DFT results

The (1 0 0) surface of strontium silver zinc silicide SrAgZnSi2 (I-4m2) (8.5 Å film) was studied in HSE06 hybrid DFT (remark: doubtful: it includes the strain energy of another functional's geometry), where its surface formation energy equals 1.0 J/m².

The (1 1 0) surface of lithium uranium bromide Li2UBr6 (C2/m) (11.3 Å film) was studied in N12 (remark: doubtful: it includes the strain energy of another functional's geometry), where its surface formation energy equals -0.1 J/m².

The (1 0 0) surface of tantalum boride TaB2 (I4_1/amd) (9.5 Å film) was studied in HSE06 hybrid DFT, where its calculated bandgap energy equals 0.0 eV. Experimentally, bulk TaB2 (P6/mmm) has a band gap of 0 eV (metallic, no gap).

A slab cut parallel to the (11-20) plane of RhCo3Pt intermetallic (about 8 Å thick, with Cu for the outermost Rh) was studied in DFT (PBEsol), where its electron work function equals 4.8 eV.

Tl incorporated on the In sublattice (site 1 of 2) in indium tin antimonide InSnSb (R3m) (1 in 8) was studied in r²SCAN+SOC, where its substitution energy equals 0.0 eV.

the sodium ruthenium bismuth oxide NaRuBi2O6 (R3) was studied in SCAN+rVV10, where its near-Fermi-level density of states (DOS, window half-width ≈ 0.4 eV) equals 0.484 states/eV per atom.

The (1 1 0) surface of CaMgYZn intermetallic (F-43m) (5.2 Å film) was studied in AM05, where its electron work function equals 2.2 eV.

the niobium tungsten sulfide NbW3S8 (Pm) was studied in rVV10 (remark: without LO-TO splitting), where its top zone-centre optical mode equals 394 cm⁻¹.